SnAg2Cl6 (R-3)
functional: evGW@r²SCAN
theoretical band gap: 4.76 eV

PtK2I3Br (Amm2)
functional: PBEsol
theoretical band gap: 1.10 eV

Mo3S2Se4 (P3m1)
functional: DD-r²SCANH
theoretical band gap: 0.92 eV

CoTe (cobalt(II) telluride) (P4/nmm)
functional: PBEsol+SOC
theoretical band gap: 0.00 eV

GeC2As4 (Pn-3m)
functional: HSE12s
theoretical band gap: 0.00 eV

In4Al2Ba3 (C2/m), using the Sr3Al2In4 cell parameters
functional: PBEsol
theoretical band gap: 0.00 eV

VNbZnO6 (Cm)
functional: LDA
theoretical band gap: 2.44 eV

Sb3Te4 (R-3m), using the Sb3Se4 cell parameters
functional: HSE06+D3(BJ)
theoretical band gap: 0.00 eV

TiSrBaS4 (P2_1/m)
functional: GLLB-SC
theoretical band gap: 3.74 eV

Zn6Zr3HfSc2 (I4mm), -2% (001) biaxial strain
functional: r2SCAN
theoretical band gap: 0.00 eV

CoRuSc4 (P4/mmm), +1% (001) biaxial strain
functional: r2SCAN
theoretical band gap: 0.00 eV

IrGe4 (P3_121), -1.5% (0001) biaxial strain
functional: N12
theoretical band gap: 0.00 eV

Ru4FeAl3 (P4/mmm)
functional: PBEsol+DMFT
theoretical band gap: 0.00 eV

Cd2ZnS2Te (P3m1)
functional: HSE06
theoretical band gap: 0.54 eV

C18H4I4N4S4 (P-1), at 6 GPa
functional: M06-HF
theoretical band gap: 6.64 eV

Sm2CrMoO8 (I-4m2), +1.5% uniaxial strain along [001]
functional: HSE06
remark: doubtful
theoretical band gap: 0.64 eV